PBEsol gives the point defect V_{Fe}× (14-fold site) in Fe₄CoAl (space group P4/mmm) (24 atoms/cell) a D(E) averaged from about 0.4 eV below to about 0.4 eV above E_F of 0.997 states/eV per atom, a spin polarization near the Fermi level of 6.66 %, a net spin magnetic moment per cell of 35.84 μB and a largest on-site spin moment of 2.589 μB.
HSE06 gives the point defect C_{B} in CrB-type MnB (25% C-doped) (remark: doubtful: it relaxed to a cell whose proportions differ from the given one's by over 8%) a D(E) averaged from about 0.4 eV below to about 0.4 eV above E_F of 0.284 states/eV per atom, a spin polarization near the Fermi level of -18.23 %, a net spin magnetic moment per cell of 13.55 μB and a largest on-site spin moment of 3.635 μB.
r2SCAN gives VFe₂SnPb₂ (space group Amm2) a D(E) averaged from about 0.4 eV below to about 0.4 eV above E_F of 0.585 states/eV per atom, a spin polarization near the Fermi level of 1.53 %, a largest on-site spin moment of 2.692 μB and an excess enthalpy over a mechanical mixture of Cmmm VFe₂Sn₃ and Cmmm VFe₂Pb₃ of -2.189 meV per atom.
r2SCAN gives the point defect Hgᵢ× in AgHgF₆ (space group P-1) (32 atoms/cell) (remark: doubtful: the average over energy may be far from the value at the Fermi level itself, and can even change the other way) a D(E) averaged from about 0.4 eV below to about 0.4 eV above E_F of 0.219 states/eV per atom.
BEEF-vdW predicts that the point defect Hg_{Cd} in PrNi₄Cd (space group F-43m) (substituted fraction x = 1/4) has a D(E) averaged from about 0.4 eV below to about 0.4 eV above E_F of 2.810 states/eV per atom, a net spin magnetic moment per cell of 0.012 μB and a largest on-site spin moment of 0.015 μB.
LDA predicts that Sc₅GeS₅ (space group C2/m) has a D(E) averaged from about 0.4 eV below to about 0.4 eV above E_F of 0.231 states/eV per atom.
r2SCAN predicts that Ge substituting for Sn in SnSi6C (space group P3m1) (1 in 4) (remark: doubtful) has a D(E) averaged from about 0.4 eV below to about 0.4 eV above E_F of 0.104 states/eV per atom.
PBEsol gives the point defect Tl_{In} in InSnBi (space group F-43m) (substituted fraction x = 1/8) a D(E) averaged from about 0.4 eV below to about 0.4 eV above E_F of 0.423 states/eV per atom.